DFT results

Q: What does B3LYP-D4/C-PCM give for the first intermediate in the aqueous cleavage of the Si-O bond of Si(OH)3-OGe(OH)3 (a cluster model of SiGe's oxide) by HF2⁻ (3 further explicit waters, etchant at 1 mol/L, associative path; at this point: adduct)?
A: The Si-O distance (bond to the leaving group) is 1.658 Å, the Si-F distance (new bond) is 1.774 Å and the angle between the new bond and the bond to the leaving group is 92 degrees.